First-principles data

Calculations on CoAg3Sn4 intermetallic (P-3m1) with DFT (r2SCAN) yield a mass density of 8.383 g/cm3, an average nearest-neighbor distance ⟨dNN⟩ of 2.704 angstrom, a lattice constant a of 4.179 angstrom, a unit cell dimension c of 11.23 angstrom and a mean bond length between the Ag site and its 8 nearest neighbours of 2.856 angstrom. Calculations on MnCoNi2B4 (manganese cobalt nickel boride) (Pm) with DFT (PBEsol) yield a mass density of 7.349 g/cm3, an average nearest-neighbor distance ⟨dNN⟩ of 1.945 angstrom, a lattice constant a of 3.936 angstrom, a length of lattice vector b of 2.977 angstrom, a unit cell dimension c of 5.293 angstrom and a lattice parameter β (conventional cell) of 90.90 deg.